formula; symmetry; case; theory; V/N [Å³/atom]
PdCo3Te8; C2/m; ε_[010] = +0.8%, uniaxial; PBEsol; 22.2
Mn16SnGe; C2/m; +3.6% uniaxial strain along [010]; PET-OMat-S (machine-learned potential); 11.7
TiMoZrHfO8; P222; ε_[010] = +0.8%, uniaxial; r2SCAN+D3(BJ); 10.6
NiPdGe2; P21/m; ε_[001] = -1.2%, uniaxial; PBEsol; 14.4